Computed values

ScRhSi (P6̄2m) / DFT-LDA / density of states within about 0.2 eV of the Fermi energy: 0.382 states/eV per atom
BAl6P6As (R3m) / DFT (PBEsol) / softest optical mode frequency at q = 0 (negative if unstable): 49.36 cm-1
Cu₂Al₇ (P3̄1m) / EAM (force field) / softest optical mode frequency at q = 0 (negative if unstable): 105.5 cm-1
Mg₅S₄Te (R3m) / MACE-MPA-0+D3(BJ) (machine-learned potential) / softest optical mode frequency at q = 0 (negative if unstable): 19.46 cm-1